Simulation summary

We ran r2SCAN with HSE06 band edges on Cl on S's site in zinc-blende ZnS (F-43m) and found that its transition level above valence band (0/-1) is 3.36 eV and its transition level below conduction band (0/-1) is 0.01 eV.
When trigonal Ag<sub>2</sub>FeInO<sub>4</sub> (P-3m1, no. 164) is calculated with r2SCAN + spin-orbit coupling, the orbital moments (spins along [0.09 0.17 1], Fe) is 0.021 μB and the orbital moments (spins along [0.50 1 −0.01], Fe) is 0.016 μB.
When Cc BiScO3(010) on P-4m2 InGaAs2(112) [zincblende (110)] is calculated with r2SCAN+rVV10 with HSE06 band edges (remark: this method missed its lab check), the conduction offset (film less substrate) is 0.67 eV.
When tetragonal Sm<sub>2</sub>O<sub>2</sub>Te (I4/mmm, no. 139) is calculated with r²SCAN, the energy above hull is 0.0 meV/atom and the formation energy with spin-orbit coupling is -3.208 eV/atom.